compound; method; remark; Allen-Feldman thermal conductivity at 300 K [W/(m K)]; thermal diffusivity at 300 K [mm²/s]
amorphous germanium-tellurium-selenium (17 at.% Ge, 45 at.% Te and 38 at.% Se); r²SCAN+rVV10; "a learned potential made the glass; this method failed its lab check; its conductivities tend to be low"; 0.122; 0.102
amorphous Si69H31 at 1.891 g/cm³; r²SCAN+rVV10; "a learned potential made the glass; this method failed its lab check; its conductivities tend to be low"; 0.490; 0.305
amorphous indium-germanium-selenium (8 at.% In, 20 at.% Ge and 72 at.% Se); r²SCAN+rVV10; "a learned potential made the glass; this method failed its lab check; its conductivities tend to be low"; 0.143; 0.110
amorphous germanium-antimony-selenium (7 at.% Ge, 25 at.% Sb and 68 at.% Se); r²SCAN+rVV10; "a learned potential made the glass; this method failed its lab check; its conductivities tend to be low"; 0.149; 0.114
amorphous Si39Sb19Se31Te11; r²SCAN+rVV10; "a learned potential made the glass; this method failed its lab check; its conductivities tend to be low"; 0.155; 0.121
amorphous Ti21Hf12.3O66.7; r²SCAN+rVV10; "a learned potential made the glass; this method failed its lab check; its conductivities tend to be low"; 0.964; 0.368
amorphous germanium-antimony-tellurium-selenium (10 at.% Ge, 55 at.% Sb, 26 at.% Te and 9 at.% Se); r²SCAN+rVV10; "a learned potential made the glass; this method failed its lab check; its conductivities tend to be low"; 0.155; 0.125
amorphous C:H (56 at.% C and 44 at.% H, 1.779 g/cc); r²SCAN+rVV10; "a learned potential made the glass; this method failed its lab check; its conductivities tend to be low"; 0.915; 0.501
amorphous Pb50Bi30Te20 oxide; r²SCAN+rVV10; "a learned potential made the glass; this method failed its lab check; its conductivities tend to be low"; 0.341; 0.189
amorphous Zn20.8Ge12.5In8.3O58.3; r²SCAN+rVV10; "a learned potential made the glass; this method failed its lab check; its conductivities tend to be low"; 0.671; 0.273
amorphous As4Te5Se; r²SCAN+rVV10; "a learned potential made the glass; this method failed its lab check; its conductivities tend to be low"; 0.133; 0.107
amorphous Si29Al11.3O29.3N30.5; r²SCAN+rVV10; "a learned potential made the glass; this method failed its lab check; its conductivities tend to be low"; 1.26; 0.606
amorphous Ta24.6Hf4.7O70.8; r²SCAN+rVV10; "a learned potential made the glass; this method failed its lab check; its conductivities tend to be low"; 0.701; 0.311
amorphous SiB0.314C1.314N0.229 (2.866 g/cc); r²SCAN+rVV10; "a learned potential made the glass; this method failed its lab check; its conductivities tend to be low"; 1.43; 0.658
amorphous Zn13.2Al10.3In10.3Zr7.4O58.8; r²SCAN+rVV10; "a learned potential made the glass; this method failed its lab check; its conductivities tend to be low"; 0.818; 0.325
amorphous Sn24.3In7.7Ga3.2O64.9; r²SCAN+rVV10; "a learned potential made the glass; this method failed its lab check; its conductivities tend to be low"; 0.833; 0.336